{"compound": "gas-phase reaction InPh3 → InPh2 + Ph", "method": "CCSD(T)//PBE0-D3(BJ)", "remark": "not checked against measurements", "bond dissociation enthalpy at 298 K [kJ/mol]": 318.4}
{"compound": "gas-phase reaction ZnEt2(OMe2) → ZnEt2 + Me2O", "method": "ωB97M-V//PBE0-D3(BJ)", "remark": "not checked against measurements; a ligand is only loosely held", "bond dissociation enthalpy at 298 K [kJ/mol]": 28.2, "Gibbs energy of reaction at 298 K and 1 bar [kJ/mol]": -18, "Gibbs energy of reaction at 500 K and 1 bar [kJ/mol]": -51, "Gibbs energy of reaction at 700 K and 1 bar [kJ/mol]": -84}
{"compound": "gas-phase reaction SnMe3(NHMe) → SnMe3 + NHMe", "method": "ωB97M-V//PBE0-D3(BJ)", "remark": "not checked against measurements", "bond dissociation enthalpy at 298 K [kJ/mol]": 289.0, "Gibbs energy of reaction at 298 K and 1 bar [kJ/mol]": 240, "Gibbs energy of reaction at 500 K and 1 bar [kJ/mol]": 206, "Gibbs energy of reaction at 700 K and 1 bar [kJ/mol]": 172}
{"compound": "gas-phase reaction TiF3Cl → TiF3 + Cl", "method": "r²SCAN-D4//PBE0-D3(BJ)", "bond dissociation enthalpy at 298 K [kJ/mol]": 427.0}
{"compound": "gas-phase reaction AuCl(PMe3) → AuCl + PMe3", "method": "CCSD(T)//PBE0-D3(BJ)", "bond dissociation enthalpy at 298 K [kJ/mol]": 294.6}
{"compound": "the gas-phase reaction Pt(CO)3(PH3) → Pt(CO)3 + PH3", "method": "ωB97M(2)//PBE0-D3(BJ)", "remark": "not checked against measurements", "bond dissociation enthalpy at 298 K [kJ/mol]": 70.1}
{"compound": "gas-phase reaction TeH(OH) → TeH + OH", "method": "ωB97M-V//PBE0-D3(BJ)", "remark": "not checked against measurements; spin-orbit coupling is treated only roughly", "bond dissociation enthalpy at 298 K [kJ/mol]": 245.5, "Gibbs energy of reaction at 298 K and 1 bar [kJ/mol]": 208, "Gibbs energy of reaction at 500 K and 1 bar [kJ/mol]": 183, "Gibbs energy of reaction at 700 K and 1 bar [kJ/mol]": 158}
{"compound": "gas-phase reaction GeMe3(SiH3) → GeMe2(SiH3) + Me", "method": "PBE0-D3(BJ)", "bond dissociation enthalpy at 298 K [kJ/mol]": 314.5, "reaction entropy at 298 K and 1 bar [J/(mol K)]": 171}
{"compound": "gas-phase reaction HfMe2 → HfMe + Me", "method": "ωB97M-V//PBE0-D3(BJ)", "remark": "not checked against measurements; spin-orbit coupling is treated only roughly", "bond dissociation enthalpy at 298 K [kJ/mol]": 297.9, "Gibbs energy of reaction at 298 K and 1 bar [kJ/mol]": 258, "Gibbs energy of reaction at 500 K and 1 bar [kJ/mol]": 231, "Gibbs energy of reaction at 700 K and 1 bar [kJ/mol]": 204}
{"compound": "gas-phase reaction GeH2Me2 → GeH2Me + Me", "method": "PBE0-D3(BJ)", "bond dissociation enthalpy at 298 K [kJ/mol]": 322.7, "reaction entropy at 298 K and 1 bar [J/(mol K)]": 164}
{"compound": "gas-phase reaction Al(SiMe3)3 → Al(SiMe3)2 + SiMe3", "method": "r²SCAN-D4//PBE0-D3(BJ)", "remark": "not checked against measurements", "bond dissociation enthalpy at 298 K [kJ/mol]": 252.2}
{"compound": "gas-phase reaction MoCp(CO)2(NO) → MoCp(CO)(NO) + CO", "method": "ωB97M(2)//PBE0-D3(BJ)", "remark": "this method missed its lab check; a ground state's spin is unsure", "bond dissociation enthalpy at 298 K [kJ/mol]": 210.8}
{"compound": "gas-phase reaction Si(NH2)4 → Si(NH2)3 + NH2", "method": "PBE0-D3(BJ)", "remark": "not checked against measurements", "bond dissociation enthalpy at 298 K [kJ/mol]": 455.4, "reaction entropy at 298 K and 1 bar [J/(mol K)]": 191}
{"compound": "gas-phase reaction Fe(PF3)4 → Fe(PF3)3 + PF3", "method": "r²SCAN-D4//PBE0-D3(BJ)", "remark": "this method missed its lab check", "bond dissociation enthalpy at 298 K [kJ/mol]": 165.4}
{"compound": "gas-phase reaction CoCl2(PMe3) → CoCl2 + PMe3", "method": "CCSD(T)//PBE0-D3(BJ)", "remark": "a ground state's spin is unsure", "bond dissociation enthalpy at 298 K [kJ/mol]": 122.7}
{"compound": "gas-phase reaction Se(OH)2 → Se(OH) + OH", "method": "PBE0-D3(BJ)", "remark": "not checked against measurements", "bond dissociation enthalpy at 298 K [kJ/mol]": 281.3, "reaction entropy at 298 K and 1 bar [J/(mol K)]": 152}
{"compound": "gas-phase reaction AlMe2(NEtMe) → AlMe(NEtMe) + Me", "method": "ωB97M(2)//PBE0-D3(BJ)", "remark": "not checked against measurements", "bond dissociation enthalpy at 298 K [kJ/mol]": 354.4}
{"compound": "gas-phase reaction Hf(SiMe3)(NMe2)3 → Hf(NMe2)3 + SiMe3", "method": "PBE0-D3(BJ)", "remark": "not checked against measurements", "bond dissociation enthalpy at 298 K [kJ/mol]": 275.3, "reaction entropy at 298 K and 1 bar [J/(mol K)]": 189}
{"compound": "gas-phase reaction P(NHtBu)3 → P(NHtBu)2 + NHtBu", "method": "CCSD(T)//PBE0-D3(BJ)", "remark": "not checked against measurements", "bond dissociation enthalpy at 298 K [kJ/mol]": 313.4}
{"compound": "gas-phase reaction AlCl2(OSiH3) → AlCl(OSiH3) + Cl", "method": "ωB97M-V//PBE0-D3(BJ)", "remark": "not checked against measurements", "bond dissociation enthalpy at 298 K [kJ/mol]": 495.5, "Gibbs energy of reaction at 298 K and 1 bar [kJ/mol]": 452, "Gibbs energy of reaction at 500 K and 1 bar [kJ/mol]": 423, "Gibbs energy of reaction at 700 K and 1 bar [kJ/mol]": 393}
{"compound": "gas-phase reaction ZnCl(NHiPr) → ZnCl + NHiPr", "method": "ωB97M-V//PBE0-D3(BJ)", "remark": "not checked against measurements", "bond dissociation enthalpy at 298 K [kJ/mol]": 316.0, "Gibbs energy of reaction at 298 K and 1 bar [kJ/mol]": 266, "Gibbs energy of reaction at 500 K and 1 bar [kJ/mol]": 230, "Gibbs energy of reaction at 700 K and 1 bar [kJ/mol]": 195}
{"compound": "gas-phase reaction AlH2(tBu) → AlH2 + tBu", "method": "PBE0-D3(BJ)", "remark": "not checked against measurements", "bond dissociation enthalpy at 298 K [kJ/mol]": 264.5, "reaction entropy at 298 K and 1 bar [J/(mol K)]": 165}
{"compound": "gas-phase reaction AlMe2Cl(AsH3) → AlMe2Cl + AsH3", "method": "ωB97M-V//PBE0-D3(BJ)", "remark": "this method missed its lab check", "bond dissociation enthalpy at 298 K [kJ/mol]": 34.9, "Gibbs energy of reaction at 298 K and 1 bar [kJ/mol]": -6, "Gibbs energy of reaction at 500 K and 1 bar [kJ/mol]": -35, "Gibbs energy of reaction at 700 K and 1 bar [kJ/mol]": -63}
{"compound": "gas-phase reaction SnCl3(acac) → SnCl2(acac) + Cl", "system": "acac: acetylacetonato", "method": "ωB97M(2)//PBE0-D3(BJ)", "bond dissociation enthalpy at 298 K [kJ/mol]": 348.0}
{"compound": "gas-phase reaction TiCl(NMe2)3 → Ti(NMe2)3 + Cl", "method": "ωB97M-V//PBE0-D3(BJ)", "bond dissociation enthalpy at 298 K [kJ/mol]": 466.8, "Gibbs energy of reaction at 298 K and 1 bar [kJ/mol]": 425, "Gibbs energy of reaction at 500 K and 1 bar [kJ/mol]": 396, "Gibbs energy of reaction at 700 K and 1 bar [kJ/mol]": 368}
{"compound": "gas-phase reaction PI2 → PI + I", "method": "ωB97M(2)//PBE0-D3(BJ)", "bond dissociation enthalpy at 298 K [kJ/mol]": 194.0}
{"compound": "gas-phase reaction Ni(CO)3(OH2) → Ni(CO)3 + H2O", "method": "r²SCAN-D4//PBE0-D3(BJ)", "remark": "this method missed its lab check", "bond dissociation enthalpy at 298 K [kJ/mol]": 35.7}
{"compound": "gas-phase reaction TeCl(NHtBu) → TeCl + NHtBu", "method": "PBE0-D3(BJ)", "remark": "not checked against measurements; spin-orbit coupling is treated only roughly", "bond dissociation enthalpy at 298 K [kJ/mol]": 216.9, "reaction entropy at 298 K and 1 bar [J/(mol K)]": 167}
{"compound": "gas-phase reaction AlCl3(PH3) → AlCl3 + PH3", "method": "r²SCAN-D4//PBE0-D3(BJ)", "remark": "this method missed its lab check", "bond dissociation enthalpy at 298 K [kJ/mol]": 80.3}
{"compound": "the gas-phase reaction GaMe3(NHMe2) → GaMe3 + HNMe2", "method": "ωB97M(2)//PBE0-D3(BJ)", "remark": "this method missed its lab check", "bond dissociation enthalpy at 298 K [kJ/mol]": 87.9}
{"compound": "gas-phase reaction WCl → W + Cl", "method": "ωB97M-V//PBE0-D3(BJ)", "remark": "a ground state's spin is unsure", "bond dissociation enthalpy at 298 K [kJ/mol]": 413.1, "Gibbs energy of reaction at 298 K and 1 bar [kJ/mol]": 387, "Gibbs energy of reaction at 500 K and 1 bar [kJ/mol]": 368, "Gibbs energy of reaction at 700 K and 1 bar [kJ/mol]": 350}
{"compound": "gas-phase reaction Ca(EtCp)2 → Ca(EtCp) + EtCp", "method": "ωB97M(2)//PBE0-D3(BJ)", "remark": "not checked against measurements", "bond dissociation enthalpy at 298 K [kJ/mol]": 380.1}